DFT (LDA) predicts that SrPbH₂O₂ClBr (P3m1) has a conduction-band effective mass of 0.44 m₀.

DFT-r2SCAN predicts that InSnO3 (P-31m) has a conduction-band effective mass of 0.23 m₀.

DFT-PBEsol gives Mg4CdZnS6 (P2/m) (at 4 GPa) a conduction-band effective mass of 0.31 m₀.

DFT-PBEsol predicts that W3MoO12 (I4mm) (+2% biaxial strain in the (110) plane) (remark: doubtful) has a conduction-band effective mass of 0.23 m₀.